Calculated properties

## BeZn3SeTe3 (space group Amm2)
DFT (PBEsol) results
hole eff. mass (directional harmonic avg.): 0.226 m0
G_Hill: 28.47 GPa
Hill-averaged Young's modulus: 73.03 GPa
νH: 0.283
longitudinal sound velocity vl (polycrystalline): 4.115 km s⁻¹
transverse elastic wave velocity in the polycrystal: 2.265 km s⁻¹

## Ca3SeC3 (space group Cmmm)
DFT (PBEsol) results
hole eff. mass (directional harmonic avg.): 0.862 m0
G_Hill: 25.53 GPa
Hill-averaged Young's modulus: 67.00 GPa
νH: 0.312
longitudinal sound velocity vl (polycrystalline): 5.873 km s⁻¹

## InAl4P5 (space group I-4)
DFT (r2SCAN) results
hole eff. mass (directional harmonic avg.): 0.342 m0

## Mg4ZrSnO8 (space group P2/m)
DFT (r2SCAN) results
remark: doubtful
hole eff. mass (directional harmonic avg.): 2.546 m0

## BaMgBiH (space group P3m1)
LAK results
hole eff. mass (directional harmonic avg.): 0.270 m0

## BaAuH3 (space group R3m)
DFT (LDA) results
remark: doubtful: the gap is so narrow that the bands may be inverted
hole eff. mass (directional harmonic avg.): 1.213 m0

## Sb2GeO5 (space group Cmc21)
DFT (PBEsol) results
hole eff. mass (directional harmonic avg.): 2.373 m0
G_Hill: 32.75 GPa
Hill-averaged Young's modulus: 83.81 GPa
Γ-point frequency of the computational cell's topmost phonon branch: 855.2 cm-1
νH: 0.279
longitudinal sound velocity vl (polycrystalline): 4.282 km s⁻¹

## Li2CdGeSe2Te2 (space group C2)
DFT (PBEsol) results
hole eff. mass (directional harmonic avg.): 0.423 m0

## HSbS2 (space group C2/m)
r²SCAN+D3(BJ) results
remark: doubtful
hole eff. mass (directional harmonic avg.): 0.771 m0

## Mg5ZnTe3Se3 (space group R3)
DFT (LDA) results
hole eff. mass (directional harmonic avg.): 0.370 m0

## Mg3GeN3 (space group R-3)
DFT (PBEsol) results
hole eff. mass (directional harmonic avg.): 1.111 m0
G_Hill: 57.87 GPa
Hill-averaged Young's modulus: 135.2 GPa
c11: 182.6 GPa
c12: 34.32 GPa

## KLiTa2O6 (space group Pmm2)
DFT (PBEsol) results
remark: doubtful
hole eff. mass (directional harmonic avg.): 1.648 m0